Calculations on K on Ga's site in CuAu-ordered GaAlAs2 in P-4m2 (an ordered alloy) with DD-RSH-CAM (remark: this charge state isn't settled) yield a closest potassium–arsenic distance, charge state -2 of 2.90 Å and a K off-site displacement, q = -2 of 0.87 Å.